Task: estimate the HSE06+D3(BJ) result for NbWSe4 (space group Pmma).
Answer: formation enthalpy -0.79 eV atom⁻¹

Task: estimate the DFT-HSE06 result for a (010)-cut slab of Ca-Au-Zn compound CaAuZn2 (about 10 Å thick (on the ordered crystal's own axes), with Li for the outermost Ca) (remark: doubtful).
Answer: DOS near E_F (about ±0.2 eV) 0.309 states/eV per atom

Task: estimate the DFT-HSE06 result for the strontium calcium indium arsenide Sr2CaIn2As4 (space group P-1, no. 2).
Answer: theoretical width of the largest electronic gap close to E_F 0.754 eV and theoretical E_gap (HOMO-LUMO) 0.754 eV

Task: estimate the DFT-r2SCAN result for the (110) face of palladium nickel antimonide PdNiSb (space group F-43m, no. 216) (4.1 Å film).
Answer: DOS near E_F (about ±0.2 eV) 0.666 states/eV per atom

Task: estimate the DFT-HSE06 result for the (110) face of Fe-Pt-Ni compound Fe3Pt2Ni (space group P4/mmm, no. 123) (7.5 Å film).
Answer: net spin moment 1.89 μ_B/atom

Task: estimate the DFT (LDA) result for a (010)-cut slab of W-Ag compound W5Ag (about 14 Å thick ({100} on the underlying cubic axes), with Re for the outermost W).
Answer: DOS near E_F (about ±0.2 eV) 0.914 states/eV per atom

Q: What does optB88-vdW give for Sr substituting for Ba in Ba2NiSbO6 (space group I4/mmm) (1 in 6) (remark: doubtful: the average over energy may be far from the value at the Fermi level itself, and can even change the other way)?
A: The DOS near E_F (about ±0.4 eV) is 0.277 states/eV per atom.

Task: estimate the DFT-r2SCAN result for Zn2Cd8SeS7Te2 (space group C2, no. 5).
Answer: average distance d_avg from S to the 4 nearest atoms 2.521 Å and average distance d_avg from Se to the 4 nearest atoms 2.572 Å

Q: What does DFT-r2SCAN give for the Fe-Co-Ni compound FeCo4Ni (space group P3m1, no. 156)?
A: The mean atomic volume is 10.9 Å³/atom.

Q: What does GFN1-xTB (tight binding) give for ordered In0.25Al0.75P (space group Pmm2, no. 25)?
A: The Debye temperature (elastic) is 392.4 K.

Q: What does r2SCAN+D3(BJ) give for a sheet of Ta2W2MoS10 (space group Cm) (2 layers) (remark: doubtful)?
A: The work function φ is 5.73 eV.

Q: What does SOGGA give for Ga substituting for Co (site 1 of 2) in Co2AuSn (space group Pmmm) (under +1% of biaxial strain in the (100) plane ({110} on the underlying tetragonal axes), 1 in 16)?
A: The DOS near E_F (about ±0.4 eV) is 1.018 states/eV per atom, the spin polarization near the Fermi level is -29.97 %, the net spin magnetisation per cell is 6.056 μ_B and the highest spin magnetic moment among all atomic sites is 0.768 μ_B.

Q: What does WC give for a neutral manganese-on-palladium antisite in Mn-Pd-Al compound MnPdAl2 (space group P4/mmm, no. 123) (32-atom cell)?
A: The DOS near E_F (about ±0.4 eV) is 0.571 states/eV per atom, the spin polarization near the Fermi level is -31.35 %, the net spin magnetisation per cell is 19.96 μ_B and the highest spin magnetic moment among all atomic sites is 2.689 μ_B.

Task: estimate the TASK result for a (001)-oriented ullmannite-type BiIrTe surface (6.5 Å film).
Answer: electron affinity 4.00 eV

Task: estimate the r2SCAN+SOC result for substitutional germanium on the arsenic site (3-fold site) in Ga2B3N3As2 (space group Cm, no. 8) (25% Ge).
Answer: DOS near E_F (about ±0.4 eV) 0.038 states/eV per atom

Q: What does DFT (LDA) give for the Mg-Y compound Mg2Y (space group I41/amd, no. 141)?
A: The DOS near E_F (about ±0.4 eV) is 1.036 states/eV per atom.